Calculated properties

optB88-vdW gives Be2MnCo (Fm-3m) a density of states within about 0.2 eV of the Fermi level of 0.399 states/eV per atom, a mean Fermi velocity of 4.610 10⁵ m/s, a spin polarisation near the Fermi level of -23.33 % and a largest spin moment on one atom of 2.547 μB.
PBE predicts that 1T-PtSe2 (P-3m1) has a density of states within about 0.2 eV of the Fermi level of 0.228 states/eV per atom.